{"compound": "(311)-oriented fcc Rh surface", "system": "d_slab = 6.8 Å", "method": "MEAM (force field)", "surface energy [J/m²]": 2.95}
{"compound": "(11-20)-oriented rhombohedral CdGeN2 surface", "space_group": "#160", "system": "d_slab = 6.7 Å", "method": "PBE", "electron affinity [eV]": 4.92}
{"compound": "monoclinic HfZrGe2O8", "space_group": "#6", "method": "PBE", "electron effective mass [electron masses]": 0.69}
{"compound": "guanajuatite (Bi2Se3)", "system": "free-standing 2D crystal, thickness 1 layer", "method": "optB88-vdW", "ionization energy [eV]": 5.76}
{"compound": "β-Ge3N4", "space_group": "#176", "system": "neutral vacancy on the nitrogen sublattice (site 2 of 2), 28-atom host supercell", "method": "LDA", "mean outward shift of the defect site's first shell of neighbours [Å]": -0.109, "largest shift of a host atom [Å]": 0.110}
{"compound": "orthorhombic Sr4In2PN", "space_group": "#38", "method": "PBE", "elastic Debye temperature [K]": 195.6}
{"compound": "zinc-blende SnC", "space_group": "F-43m", "system": "(110) surface, 10.7 Å film, hydrogen-capped", "method": "PBEsol", "ionization energy [eV]": 4.47}
{"compound": "(001)-oriented orthorhombic WP surface", "system": "d_slab = 6.2 Å", "method": "vdW-DF-cx", "work function [eV]": 5.01}
{"compound": "hexagonal Nb4VS8", "space_group": "#194", "system": "neutral vacancy on the sulfur sublattice (4-fold site), 26-atom host supercell", "method": "PBEsol", "mean outward shift of the defect site's first shell of neighbours [Å]": 0.004, "largest shift of a host atom [Å]": 0.054}
{"compound": "trigonal SnPtS2Se2", "space_group": "#156", "method": "B3LYP", "calculated widest gap near the Fermi level [eV]": 1.169, "calculated gap between filled and empty levels [eV]": 1.169}
{"compound": "SiGe5N8", "space_group": "Pm", "method": "PET-OMat-S (machine-learned potential)", "energy of mixing from Si3N4 and Ge3N4 in the P63/m structure [meV/atom]": 10.34}
{"compound": "monoclinic Ga3Te2Se", "space_group": "#12", "method": "PBE+D3(BJ)", "lattice constant a [Å]": 17.35, "lattice constant b [Å]": 4.000, "lattice constant c [Å]": 10.18}
{"compound": "(111)-oriented cubic Cs2SnI6 surface", "space_group": "#225", "system": "d_slab = 20.0 Å", "method": "PBEsol", "remark": "doubtful: the gap is so narrow that the bands may be crossed or inverted", "calculated smallest direct gap [eV]": 0.125}
{"compound": "W2MoTe3SSe2", "system": "free-standing 2D crystal", "method": "revTPSS", "remark": "doubtful", "electron affinity [eV]": 3.39}
{"compound": "orthorhombic WMoO6", "space_group": "#26", "system": "free-standing 2D crystal, layer count 3", "method": "r²SCAN+rVV10", "remark": "doubtful", "ionization energy [eV]": 9.17}
{"compound": "(11-20)-oriented trigonal Ga3SbAs2 surface", "space_group": "#156", "system": "d_slab = 8.4 Å", "method": "PBE+D3(BJ)", "ionization energy [eV]": 4.68}
{"compound": "Co2HfSi2", "space_group": "I4/mmm", "system": "Ge substituting for Si, 1 in 10", "method": "PW91", "remark": "doubtful: it includes the strain energy of another functional's geometry", "substitution energy [eV]": 0.99}
{"compound": "GeSb2STe3", "space_group": "R3m", "system": "Au substituting for Ge, 1 in 4", "method": "rVV10", "calculated widest gap near the Fermi level [eV]": 0.236, "calculated gap between filled and empty levels [eV]": 0.000}
{"compound": "orthorhombic SnSiO4", "space_group": "#65", "system": "neutral vacancy on the oxygen sublattice (3-fold site), 24-atom host supercell", "method": "PBEsol", "calculated widest gap near the Fermi level [eV]": 2.246, "calculated gap between filled and empty levels [eV]": 2.246}
{"compound": "trigonal WHfS2Se2", "space_group": "#156", "system": "neutral sulfur on the selenium site (next to 3 W), pure-element reservoirs, 24-atom supercell", "method": "LDA", "remark": "doubtful: it includes the strain energy of another functional's geometry", "formation energy [eV]": -0.68}
{"compound": "(010)-oriented orthorhombic IrGe surface", "space_group": "#62", "system": "d_slab = 5.3 Å", "method": "PBEsol", "surface energy [J/m²]": 1.85}
{"compound": "(001)-oriented orthorhombic Hf2TiC3 surface", "space_group": "#71", "system": "d_slab = 14.3 Å", "method": "PBEsol", "surface energy [J/m²]": 3.84}
{"compound": "tetragonal NbZrO4", "space_group": "#115", "system": "substitutional silicon impurity at the niobium site, doped at 1 in 4, biaxially strained by -2.4% in the (001) plane", "method": "MACE-MPA-0 (machine-learned potential)", "substitution energy [eV]": -1.70}
{"compound": "cubic NiCuAl", "space_group": "#216", "method": "PET-OMat-S (machine-learned potential)", "formation energy [eV per atom]": -0.08}
{"compound": "monoclinic In2GaAl2As5", "space_group": "#8", "system": "neutral vacancy on the arsenic sublattice (next to 3 Al and 1 In), 30-atom host supercell", "method": "PBEsol", "mean outward shift of the defect site's first shell of neighbours [Å]": -0.248, "largest shift of a host atom [Å]": 0.944}
{"compound": "triclinic Sn3Si2GeO12", "space_group": "#1", "method": "MACE-MPA-0 (machine-learned potential)", "shear modulus (Hill average) [GPa]": 17.10, "Young's modulus (Hill average) [GPa]": 41.35, "highest zone-centre vibration of the computed cell [cm⁻¹]": 974.1, "energy of mixing from SnSiO4 and SnGeO4 in the P2 structure [meV/atom]": 1.919, "Poisson's ratio (Hill average)": 0.209, "longitudinal speed of sound in a polycrystal [km/s]": 3.466}
{"compound": "(11-20)-oriented trigonal CdZnSSe surface", "space_group": "#156", "system": "d_slab = 8.2 Å", "method": "PBEsol+D3(BJ)", "electron affinity [eV]": 4.19}
{"compound": "monoclinic Bi2InSbTe6", "space_group": "#8", "system": "free-standing 2D crystal, thickness 1 layer", "method": "PBE+D3(BJ)", "calculated band gap [eV]": 0.54}
{"compound": "2H-SnS2", "space_group": "P-3m1", "system": "sheet, 1 layer", "method": "HSE06", "calculated band gap [eV]": 2.40, "experiment": "SnS2 (P-3m1): band gap 2.27 eV (monolayer)"}
{"compound": "(11-20)-oriented trigonal SrMg2CO surface", "space_group": "#156", "system": "d_slab = 3.7 Å", "method": "vdW-DF-cx", "ionization energy [eV]": 2.17}
{"compound": "rhombohedral Ge3Si3N8", "space_group": "#166", "system": "neutral germanium on the silicon site, 28-atom host supercell", "method": "HSE06@PBE", "calculated widest gap near the Fermi level [eV]": 3.744, "calculated gap between filled and empty levels [eV]": 3.744}
{"compound": "(001)-oriented cubic MoAl12 surface", "space_group": "#204", "system": "d_slab = 3.8 Å", "method": "MACE-MPA-0 (machine-learned potential)", "surface energy [J/m²]": 1.24}